Computed values

Formula; Symmetry; Case; Theory; Remark; Magnetization M [μB per atom]; experiment
ReTiS4; P-3m1; -; r2SCAN; -; 0.00; -
C10H12Cl2CuN4O2; P-1; -; r2SCAN+D3(BJ); -; 0.03; -
Mn2LaGeSi; I4mm; ferromagnetic (001) planes stacked antiferromagnetically; PBEsol+SOC; -; 0.00; -
Ni8Co4Fe; C2/m; at 2 GPa; PBEsol; -; 1.10; -
NbNiO3; R-3c; -; v2-sregTM; -; 0.20; -
Mn3B4; Immm; (010)-plane biaxial strain: +2%; rMS-RPBEl; -; 0.90; -
L12 Pd3Fe; -; magnetic ordering: ferromagnetic; WC; -; 1.07; Pd3Fe (Cu3Au type (L1_2), Pm-3m): saturation moment per atom 0.975 μB
Ir13Mn3; Amm2; -; LDA; not the ground state; 0.38; -